Computed values

[r2SCAN+rVV10] vacuum-separated Hf0.5Zr0.5O2 (110) slab containing 2 cation planes and constructed from the tetragonal structure (space group P42/nmc), indexed on a 3.6 × 3.6 × 5.2 Å cell, Hf and Zr in alternate planes, in-plane lattice relaxed, with areas as cut, bare, held to its symmetry (remark: not checked against measurements; the film left that phase as it relaxed, and what it became depends on the search): lower principal in-plane strain from the bulk's lattice (positive if tensile) = -5.96 %, higher principal in-plane strain from the bulk's lattice (positive if tensile) = -3.81 %, energy gained by relaxing the in-plane lattice = 203.3 meV per cation